Computed values

DFT (r2SCAN) gives PdAuZnAl in P4mm an Al 3p orbital occupancy per atom of 2.5 and a centroid of the occupied Al 3p PDOS (E_F = 0) of -4.58 eV. DFT (r2SCAN) predicts that LiMg(SO4)F in P-1 has an energy above the hull (EAH) of 2 meV atom⁻¹, a cohesion energy of 4.72 eV atom⁻¹ and a density of 2.78 g/cm^3. DFT (r2SCAN) predicts that In2Sr2Zn in C2/m, monoclinic has a reflectivity for light of wavelength 450 nm of 51 %, a reflectivity for light of wavelength 550 nm of 53 %, a reflectivity for light of wavelength 633 nm of 58 % and a reflectivity for light of wavelength 650 nm of 59 %. r2SCAN+U predicts that As2K3MnO8 in C2/m, monoclinic has an electron effective mass of 3.20 m₀. DFT (r2SCAN) predicts that TiGeAs in P4/nmm has a mean interband ε″ (800–2500 nm) of 17. r2SCAN + SOC gives C14H22O2 in P2_1, monoclinic a spin-orbit-induced spin splitting in the valence band of 1 meV and a magnitude of the conduction-band spin splitting of 0.00 meV. DFT (r2SCAN) gives Ta2CoIrGe2 in Pm an electron effective mass of 1.90 m₀. DFT (r2SCAN) predicts that MoFe14Al in Cmmm has a Mo 4d contribution to N(E_F) in states per eV per Mo atom of 0.83, a Fe 3d contribution to N(E_F) in states per eV per Fe atom of 0.48 and an Al 3p contribution to N(E_F) in states per eV per Al atom of 0.21. r2SCAN+U gives Ba6Co5O15 in P1, triclinic a volume per atom of 14.1 Å³ per atom. r2SCAN + SOC predicts that AlCeKS4 in P2_1/m, monoclinic has a spin-orbit-induced spin splitting in the valence band of 0.00 meV, a spin-splitting parameter α of the valence band of 0.00 eV Å, a magnitude of the conduction-band spin splitting of 0.00 meV and a conduction-band spin-splitting constant α of 0.00 eV Å. DFT (r2SCAN) predicts that C2ReTm2 in Pnma, orthorhombic has a plasma frequency ω_p of 2.71 eV, an rms electron group velocity at E_F of 3.51 ×10⁵ m/s, a ρ·λ of 25.9 ×10⁻¹⁶ Ω m², a minimum plasma frequency of 2.35 eV, a largest principal plasma frequency of 2.87 eV and a best-axis ρλ of 22.4 ×10⁻¹⁶ Ω m². DFT (r2SCAN) predicts that CaIrP in P2_13, cubic has an average partial charge on calcium by Bader partitioning of 1.43 e, an average partial charge on iridium by Bader partitioning of -1.01 e and an average partial charge on phosphorus by Bader partitioning of -0.42 e. DFT (r2SCAN) gives BaN3W in C2/m, monoclinic a Pugh's ratio B/G of 2.68, a longitudinal sound velocity of 4.88 km/s, a speed of sound (transverse waves) of 2.44 km/s, an average sound speed v_avg of 2.73 km/s, a Debye temperature (Θ_D) of 317 K and a κ_L,min of 0.82 W/m·K. DFT (r2SCAN) predicts that Co4Ge6Zr in I-42m, tetragonal has a Zr 4d contribution to N(E_F) in states per eV per Zr atom of 0.80, a Co 3d contribution to N(E_F) in states per eV per Co atom of 0.62, a Ge 4s contribution to N(E_F) in states per eV per Ge atom of 0.032 and a Ge 4p contribution to N(E_F) in states per eV per Ge atom of 0.21. DFT (r2SCAN) gives BPd6 in C2/c, monoclinic a ρλ figure of merit along the worst transport axis of 12.4 ×10⁻¹⁶ Ω m². DFT (r2SCAN) predicts that half-Heusler AlLiSn has an electron effective mass of 0.33 m₀.